First-principles data

## Mo_2 cluster on hydroxylated α-Al₂O₃(0001) with 15.3 bridging OH groups per nm², lowest-energy 3D or upright configuration
r²SCAN+rVV10 results
shortest Mo-Mo distance in the cluster: 2.02 angstrom
minimum distance to surface O atoms: 2.36 angstrom
Bader net charge on the supported cluster (positive = electron-deficient): 0.07 e
sum of the Hirshfeld spin moments of the cluster atoms: 0.1 μ_B
energy to detach the cluster from the support with its shape held frozen (positive if bound): 1.39 eV